LAK on r2SCAN geometries run on amorphous InGaZnO4, O atom (bonded to 1 In, 1 Ga and 2 Zn; 3.97 Å from the defect) at an O vacancy (charge +2; the missing O was bonded to 2 Ga and 1 Zn; nearest metals Ga at 2.1 Å, Zn at 2.2 Å, Ga at 2.6 Å, Zn at 3.0 Å and In at 3.2 Å) (remark: such values missed their lab check; a learned potential made the glass) finished: ¹⁷O QCC (C_Q) = -2.75 MHz